Relaxed structures from a DFT study of Ge on As's site at the Ga core of the Lomer edge dislocation in GaAs (F-43m)

They can include metastable forms and reference structures, such as a clean host or a free molecule. Learned potentials proposed many of the starting structures, and made any amorphous part.

The defect in the dipole's cell (As279Ga280Ge, net moment 0.6 μB), relaxed in r2SCAN:
560
Lattice="19.9079 -20.1493 -2.0116 19.9108 20.1493 1.9971 0 0 16.0337" pbc="T T T"
Ga 19.952 -18.002 -0.009
As 22.046 -16.569 -0.011
As 18.072 -16.512 -0.009
Ga 20.443 -12.251 -0.01
Ga 24.436 -12.29 -0.011
Ga 16.548 -12.14 -0.008
Ga 12.633 -11.974 -0.006
As 26.514 -10.889 -0.011
As 18.534 -10.752 -0.009
As 22.457 -10.816 -0.011
As 10.617 -10.667 -0.004
As 14.64 -10.674 -0.008
Ga 8.626 -6.668 -0.001
Ga 12.603 -6.668 -0.007
Ga 16.505 -6.558 -0.008
Ga 20.375 -6.475 -0.009
Ga 24.381 -6.471 -0.011
Ga 28.471 -6.385 -0.011
Ga 32.583 -6.385 -0.011
As 10.616 -5.36 -0.003
As 6.722 -5.218 0
As 14.509 -5.218 -0.005
As 18.363 -5.034 -0.007
As 22.323 -5.026 -0.009
As 26.36 -4.977 -0.011
As 34.692 -4.977 -0.012
As 30.527 -4.858 -0.011
Ga 9.392 -1.224 -0.005
Ga 11.832 -1.227 -0.004
Ga 5.557 -0.816 -0.005
Ga 15.671 -0.817 -0.009
Ga 1.542 -0.738 -0.001
Ga 19.691 -0.738 -0.007
Ga 23.732 -0.698 -0.009
Ga 37.323 -0.697 -0.014
Ga 27.821 -0.622 -0.01
Ga 33.231 -0.621 -0.013
As 19.552 -19.403 1.996
Ga 18.292 -15.095 1.994
Ga 22.261 -15.143 1.992
As 20.329 -13.674 1.994
As 24.35 -13.746 1.991
As 16.476 -13.517 1.996
Ga 18.536 -9.358 1.995
Ga 22.46 -9.37 1.993
Ga 26.502 -9.4 1.992
Ga 10.616 -9.324 2
Ga 14.633 -9.328 1.996
As 8.606 -8.011 2.003
As 12.628 -8.011 1.997
As 16.583 -7.928 1.996
As 20.477 -7.899 1.995
As 24.467 -7.93 1.993
As 28.514 -7.881 1.993
Ga 10.61 -4.026 2
Ga 6.838 -3.852 2.003
Ga 14.388 -3.852 1.998
Ga 18.161 -3.619 1.996
Ga 22.133 -3.594 1.995
Ga 26.225 -3.522 1.994
Ga 34.83 -3.521 1.992
Ga 30.528 -3.365 1.993
As 8.79 -2.508 1.999
As 12.435 -2.51 2.003
As 5.113 -2.207 2.003
As 16.116 -2.207 1.999
As 20.053 -2.145 1.997
As 24.063 -2.117 1.995
As 36.99 -2.116 1.99
As 28.226 -2.024 1.994
As 32.827 -2.024 1.992
Ga 8.282 1.932 2
Ga 12.944 1.929 2.001
Ga 4.07 2.106 2.002
Ga 17.161 2.104 1.999
Ga 21.19 2.147 1.997
Ga 25.13 2.208 1.996
Ga 35.923 2.206 1.989
Ga 28.791 2.684 1.994
Ga 32.257 2.683 1.992
Ge 10.614 3.086 2
As 6.261 3.438 1.999
As 14.969 3.433 2.003
As 19.095 3.578 2
As 23.069 3.639 1.998
As 26.77 3.938 1.995
As 34.281 3.934 1.991
As 30.525 4.282 1.993
Ga 8.599 7.699 2
Ga 12.636 7.699 2.002
Ga 16.705 7.857 2.001
Ga 20.698 7.898 2
Ga 24.594 8.012 1.997
Ga 28.511 8.177 1.995
As 10.617 9.231 2.001
As 14.628 9.259 2
As 18.685 9.332 2.001
As 22.607 9.397 1.999
As 26.504 9.476 1.997
Ga 24.637 13.591 1.998
Ga 16.764 13.679 2
Ga 20.769 13.674 1.999
As 18.82 15.124 1.998
As 22.779 15.114 1.998
Ga 19.951 -18.003 3.999
As 22.045 -16.567 3.997
As 18.072 -16.511 3.999
Ga 20.443 -12.251 3.997
Ga 24.436 -12.29 3.994
Ga 16.548 -12.14 4
Ga 12.633 -11.974 4.002
As 26.511 -10.884 4
As 18.534 -10.752 3.999
As 22.457 -10.816 3.997
As 10.617 -10.667 4.004
As 14.64 -10.674 4
Ga 8.626 -6.668 4.006
Ga 12.603 -6.668 4.001
Ga 16.505 -6.558 4
Ga 20.375 -6.475 3.999
Ga 24.382 -6.47 3.997
Ga 28.471 -6.385 3.997
Ga 32.583 -6.385 3.996
As 10.616 -5.36 4.003
As 6.722 -5.218 4.006
As 14.509 -5.218 4.001
As 18.363 -5.034 4
As 22.323 -5.025 3.999
As 26.36 -4.977 3.998
As 34.692 -4.977 3.996
As 30.527 -4.858 3.997
Ga 9.391 -1.224 4.005
Ga 11.831 -1.227 4.006
Ga 5.558 -0.816 4.011
Ga 15.67 -0.816 4.007
Ga 1.542 -0.737 4.006
Ga 19.691 -0.738 4.001
Ga 23.732 -0.698 4
Ga 37.323 -0.697 3.994
Ga 27.821 -0.622 3.998
Ga 33.232 -0.621 3.996
As 7.731 0.53 3.987
As 13.497 0.527 3.992
As 3.675 0.695 4.003
As 17.557 0.693 4.001
As 21.59 0.746 4.001
As 25.626 0.82 4
As 35.427 0.819 3.993
As 29.281 1.346 3.998
As 31.768 1.345 3.996
Ga 10.615 4.598 3.967
Ga 6.412 4.901 3.991
Ga 14.819 4.898 3.993
Ga 18.88 5.004 4.002
Ga 22.85 5.055 4.002
Ga 26.68 5.31 3.999
Ga 34.373 5.307 3.995
Ga 30.527 5.581 3.997
As 8.585 6.208 4.013
As 12.647 6.207 4.013
As 16.79 6.4 4.005
As 20.812 6.474 4.004
As 24.665 6.635 4.001
As 28.518 6.842 3.999
As 32.536 6.841 3.995
Ga 10.618 10.735 4.002
Ga 14.642 10.749 4.003
Ga 18.683 10.778 4.004
Ga 22.606 10.791 4.003
Ga 26.51 10.822 4.001
As 16.676 12.219 4.004
As 20.666 12.249 4.003
As 24.56 12.22 4.002
As 12.63 12.268 4.004
Ga 22.98 16.529 4.002
Ga 19.011 16.556 4.002
As 21.09 18.005 4
As 19.552 -19.403 6.004
Ga 18.293 -15.095 6.003
Ga 22.261 -15.144 6.001
As 20.329 -13.674 6.002
As 24.35 -13.743 6
As 16.477 -13.517 6.004
Ga 18.536 -9.359 6.003
Ga 22.46 -9.37 6.001
Ga 26.501 -9.397 6.002
Ga 10.616 -9.325 6.008
Ga 14.633 -9.328 6.004
As 8.606 -8.011 6.01
As 12.627 -8.011 6.005
As 16.583 -7.929 6.004
As 20.477 -7.899 6.003
As 24.466 -7.929 6.003
As 28.514 -7.88 6.002
Ga 10.61 -4.029 6.007
Ga 6.836 -3.857 6.012
Ga 14.389 -3.856 6.005
Ga 18.166 -3.624 6.006
Ga 22.134 -3.594 6.003
Ga 26.225 -3.522 6.002
Ga 34.83 -3.521 6
Ga 30.528 -3.364 6.001
As 8.788 -2.513 6.004
As 12.437 -2.514 6.009
As 5.109 -2.213 6.01
As 16.119 -2.213 6.007
As 20.053 -2.145 6.004
As 24.063 -2.116 6.004
As 36.989 -2.116 5.998
As 28.227 -2.023 6.002
As 32.827 -2.023 6
Ga 8.194 1.898 5.999
Ga 13.032 1.896 6.001
Ga 4.06 2.098 6.007
Ga 17.171 2.096 6.004
Ga 21.191 2.146 6.005
Ga 25.13 2.208 6.005
Ga 35.923 2.206 5.997
Ga 28.791 2.685 6.002
Ga 32.257 2.683 6.001
As 10.615 3.106 6.016
As 6.246 3.46 6.003
As 14.984 3.456 6.006
As 19.095 3.58 6.007
As 23.069 3.639 6.007
As 26.77 3.938 6.003
As 34.281 3.934 5.999
As 30.525 4.282 6.001
Ga 8.596 7.712 6.003
Ga 12.639 7.711 6.003
Ga 16.705 7.857 6.007
Ga 20.698 7.898 6.008
Ga 24.594 8.012 6.005
Ga 28.511 8.176 6.003
As 10.618 9.235 6.009
As 14.632 9.264 6.012
As 18.684 9.331 6.009
As 22.607 9.397 6.007
As 26.504 9.476 6.005
Ga 24.637 13.591 6.006
Ga 16.763 13.679 6.008
Ga 20.769 13.674 6.007
As 18.82 15.124 6.006
As 22.779 15.114 6.005
Ga 19.951 -18.003 8.008
As 22.044 -16.566 8.006
As 18.072 -16.511 8.007
Ga 20.444 -12.251 8.006
Ga 24.436 -12.29 8.005
Ga 16.549 -12.14 8.008
Ga 12.633 -11.974 8.011
As 26.514 -10.888 8.006
As 18.535 -10.753 8.008
As 22.457 -10.815 8.005
As 10.617 -10.667 8.012
As 14.64 -10.674 8.009
Ga 8.626 -6.669 8.015
Ga 12.602 -6.669 8.009
Ga 16.506 -6.56 8.008
Ga 20.376 -6.477 8.007
Ga 24.381 -6.469 8.006
Ga 28.471 -6.383 8.006
Ga 32.583 -6.383 8.005
As 10.616 -5.362 8.012
As 6.721 -5.221 8.015
As 14.509 -5.22 8.01
As 18.364 -5.036 8.009
As 22.323 -5.025 8.007
As 26.36 -4.976 8.006
As 34.692 -4.976 8.005
As 30.527 -4.857 8.005
Ga 9.393 -1.24 8.011
Ga 11.829 -1.242 8.013
Ga 5.549 -0.823 8.014
Ga 15.678 -0.823 8.011
Ga 1.54 -0.74 8.015
Ga 19.694 -0.741 8.009
Ga 23.732 -0.698 8.008
Ga 37.323 -0.697 8.002
Ga 27.821 -0.622 8.007
Ga 33.231 -0.621 8.004
As 7.742 0.524 8.009
As 13.486 0.521 8.013
As 3.674 0.695 8.013
As 17.558 0.694 8.01
As 21.59 0.746 8.01
As 25.626 0.82 8.009
As 35.428 0.819 8.002
As 29.281 1.346 8.006
As 31.768 1.346 8.005
Ga 10.616 4.617 8.014
Ga 6.408 4.902 8.008
Ga 14.823 4.899 8.01
Ga 18.879 5.004 8.011
Ga 22.849 5.055 8.011
Ga 26.68 5.311 8.008
Ga 34.373 5.307 8.003
Ga 30.527 5.581 8.005
As 8.584 6.207 8.011
As 12.649 6.206 8.011
As 16.79 6.403 8.013
As 20.811 6.474 8.012
As 24.665 6.635 8.009
As 28.517 6.842 8.007
As 32.537 6.841 8.004
Ga 10.618 10.738 8.011
Ga 14.643 10.752 8.014
Ga 18.683 10.778 8.013
Ga 22.606 10.791 8.011
Ga 26.51 10.822 8.009
As 16.677 12.22 8.014
As 20.665 12.249 8.011
As 24.559 12.22 8.01
As 12.63 12.269 8.013
Ga 22.975 16.525 8.011
Ga 19.011 16.556 8.01
As 21.089 18.005 8.008
As 19.552 -19.403 10.013
Ga 18.293 -15.095 10.012
Ga 22.261 -15.144 10.012
As 20.33 -13.674 10.011
As 24.35 -13.743 10.01
As 16.477 -13.517 10.013
Ga 18.537 -9.359 10.012
Ga 22.46 -9.37 10.01
Ga 26.501 -9.397 10.009
Ga 10.616 -9.325 10.017
Ga 14.633 -9.328 10.013
As 8.606 -8.011 10.019
As 12.627 -8.012 10.014
As 16.583 -7.929 10.013
As 20.477 -7.9 10.012
As 24.466 -7.929 10.009
As 28.514 -7.88 10.009
Ga 10.61 -4.032 10.017
Ga 6.836 -3.86 10.02
Ga 14.39 -3.86 10.014
Ga 18.166 -3.624 10.013
Ga 22.134 -3.595 10.012
Ga 26.225 -3.522 10.011
Ga 34.83 -3.521 10.009
Ga 30.528 -3.365 10.01
As 8.787 -2.516 10.015
As 12.438 -2.517 10.02
As 5.111 -2.213 10.019
As 16.117 -2.213 10.016
As 20.053 -2.145 10.014
As 24.063 -2.116 10.012
As 36.989 -2.116 10.007
As 28.226 -2.023 10.011
As 32.827 -2.023 10.009
Ga 8.185 1.901 10.017
Ga 13.041 1.899 10.018
Ga 4.056 2.096 10.019
Ga 17.174 2.094 10.016
Ga 21.191 2.146 10.014
Ga 25.13 2.208 10.013
Ga 35.923 2.206 10.006
Ga 28.791 2.685 10.01
Ga 32.257 2.683 10.009
As 10.615 3.099 10.018
As 6.242 3.462 10.016
As 14.988 3.458 10.019
As 19.096 3.581 10.017
As 23.069 3.639 10.015
As 26.77 3.938 10.012
As 34.281 3.934 10.008
As 30.525 4.282 10.01
Ga 8.601 7.707 10.017
Ga 12.633 7.707 10.017
Ga 16.705 7.858 10.018
Ga 20.698 7.898 10.016
Ga 24.594 8.012 10.014
Ga 28.511 8.176 10.011
As 10.617 9.236 10.017
As 14.629 9.261 10.017
As 18.684 9.332 10.017
As 22.607 9.397 10.015
As 26.504 9.476 10.013
Ga 24.636 13.589 10.015
Ga 16.765 13.681 10.016
Ga 20.767 13.672 10.016
As 18.821 15.124 10.015
As 22.778 15.112 10.014
Ga 19.951 -18.002 12.017
As 22.045 -16.567 12.016
As 18.072 -16.511 12.016
Ga 20.443 -12.251 12.015
Ga 24.436 -12.29 12.016
Ga 16.548 -12.14 12.017
Ga 12.633 -11.974 12.019
As 26.51 -10.883 12.011
As 18.534 -10.752 12.016
As 22.457 -10.816 12.014
As 10.617 -10.667 12.021
As 14.64 -10.674 12.017
Ga 8.626 -6.669 12.024
Ga 12.602 -6.67 12.018
Ga 16.506 -6.56 12.017
Ga 20.376 -6.477 12.015
Ga 24.382 -6.471 12.015
Ga 28.471 -6.385 12.015
Ga 32.583 -6.385 12.014
As 10.616 -5.362 12.022
As 6.721 -5.221 12.025
As 14.509 -5.221 12.02
As 18.364 -5.036 12.017
As 22.324 -5.026 12.016
As 26.361 -4.977 12.015
As 34.692 -4.977 12.013
As 30.527 -4.858 12.014
Ga 9.394 -1.24 12.021
Ga 11.83 -1.242 12.023
Ga 5.549 -0.823 12.024
Ga 15.679 -0.823 12.02
Ga 1.539 -0.74 12.025
Ga 19.693 -0.741 12.019
Ga 23.732 -0.698 12.017
Ga 37.323 -0.697 12.011
Ga 27.821 -0.622 12.015
Ga 33.231 -0.621 12.013
As 7.743 0.524 12.022
As 13.486 0.521 12.026
As 3.674 0.695 12.024
As 17.558 0.694 12.021
As 21.59 0.746 12.019
As 25.626 0.82 12.018
As 35.428 0.819 12.01
As 29.281 1.346 12.015
As 31.768 1.346 12.013
Ga 10.616 4.618 12.023
Ga 6.408 4.902 12.025
Ga 14.823 4.899 12.027
Ga 18.88 5.004 12.022
Ga 22.849 5.055 12.019
Ga 26.68 5.311 12.016
Ga 34.373 5.307 12.012
Ga 30.527 5.581 12.014
As 8.584 6.208 12.024
As 12.649 6.207 12.024
As 16.79 6.403 12.023
As 20.811 6.474 12.021
As 24.665 6.635 12.018
As 28.517 6.843 12.015
As 32.537 6.841 12.012
Ga 10.618 10.738 12.023
Ga 14.644 10.752 12.02
Ga 18.682 10.777 12.022
Ga 22.606 10.79 12.02
Ga 26.51 10.822 12.018
As 16.677 12.22 12.02
As 20.665 12.248 12.02
As 24.559 12.219 12.019
As 12.63 12.269 12.021
Ga 22.975 16.524 12.018
Ga 19.01 16.555 12.019
As 21.089 18.004 12.017
As 19.552 -19.403 14.021
Ga 18.292 -15.095 14.02
Ga 22.261 -15.143 14.021
As 20.329 -13.674 14.019
As 24.35 -13.745 14.019
As 16.476 -13.517 14.021
Ga 18.536 -9.359 14.02
Ga 22.46 -9.37 14.019
Ga 26.502 -9.4 14.019
Ga 10.616 -9.325 14.025
Ga 14.633 -9.328 14.021
As 8.606 -8.011 14.028
As 12.627 -8.011 14.023
As 16.583 -7.929 14.022
As 20.477 -7.899 14.02
As 24.467 -7.93 14.019
As 28.514 -7.881 14.018
Ga 10.61 -4.029 14.026
Ga 6.836 -3.857 14.029
Ga 14.389 -3.857 14.023
Ga 18.166 -3.624 14.021
Ga 22.134 -3.594 14.02
Ga 26.225 -3.522 14.019
Ga 34.829 -3.521 14.018
Ga 30.528 -3.365 14.018
As 8.789 -2.513 14.026
As 12.437 -2.515 14.031
As 5.11 -2.213 14.028
As 16.119 -2.213 14.025
As 20.054 -2.145 14.023
As 24.063 -2.117 14.021
As 36.989 -2.116 14.015
As 28.226 -2.024 14.019
As 32.827 -2.024 14.017
Ga 8.193 1.898 14.034
Ga 13.033 1.895 14.036
Ga 4.06 2.098 14.03
Ga 17.171 2.096 14.027
Ga 21.191 2.146 14.023
Ga 25.13 2.208 14.022
Ga 35.923 2.206 14.014
Ga 28.791 2.685 14.019
Ga 32.257 2.683 14.018
As 10.615 3.105 14.019
As 6.246 3.461 14.029
As 14.985 3.456 14.032
As 19.096 3.58 14.026
As 23.069 3.639 14.024
As 26.77 3.938 14.02
As 34.281 3.934 14.016
As 30.525 4.282 14.018
Ga 8.595 7.712 14.032
Ga 12.64 7.712 14.032
Ga 16.705 7.857 14.029
Ga 20.698 7.898 14.026
Ga 24.594 8.012 14.022
Ga 28.511 8.177 14.02
As 10.617 9.235 14.026
As 14.632 9.265 14.023
As 18.684 9.331 14.026
As 22.607 9.397 14.024
As 26.504 9.476 14.022
Ga 24.636 13.589 14.023
Ga 16.763 13.679 14.025
Ga 20.767 13.672 14.024
As 18.82 15.123 14.023
As 22.778 15.112 14.022
As 7.732 0.53 16.044
As 13.497 0.527 16.049
As 3.674 0.695 16.034
As 17.557 0.693 16.031
As 21.591 0.746 16.027
As 25.626 0.82 16.026
As 35.427 0.819 16.019
As 29.281 1.346 16.023
As 31.768 1.345 16.022
Ga 6.412 4.901 16.042
Ga 14.818 4.897 16.044
Ga 18.879 5.004 16.031
Ga 22.85 5.055 16.028
Ga 26.68 5.311 16.025
Ga 34.373 5.307 16.02
Ga 30.527 5.581 16.022
As 8.586 6.208 16.021
As 12.647 6.208 16.022
As 16.79 6.4 16.032
As 20.812 6.474 16.03
As 24.665 6.635 16.026
As 28.517 6.843 16.024
As 32.536 6.841 16.021
Ga 10.618 10.735 16.032
Ga 14.642 10.749 16.031
Ga 18.683 10.778 16.03
Ga 22.606 10.791 16.028
Ga 26.51 10.822 16.027
As 16.676 12.219 16.03
As 20.665 12.249 16.029
As 24.559 12.22 16.028
As 12.63 12.268 16.03
Ga 22.976 16.525 16.026
Ga 19.01 16.555 16.028
As 21.089 18.004 16.026
Ga 10.617 4.598 16.066
